First-principles data

PBE0-D3(BJ) gives the gas-phase reaction TiH(OMe)3 → Ti(OMe)2 + MeOH (remark: not checked against measurements; the saddle lies below the separated products; the products need a change of spin) an enthalpy of activation at 298 K (one step) of 233.8 kJ mol⁻¹ and a Δ‡S (one step, 298 K, 1 bar) of 17 J/(mol K). PBE0-D3(BJ)//ωB97X-D3(BJ) gives the insertion Si(CH3)4(g) + SiH2(g) → CH3SiH2Si(CH3)2CH3(g) (remark: the same calculation in ωB97M-V missed its lab check on activation energies) an enthalpic barrier at 298 K from infinitely separated reactants along the singlet reaction path of 16.6 kJ mol⁻¹.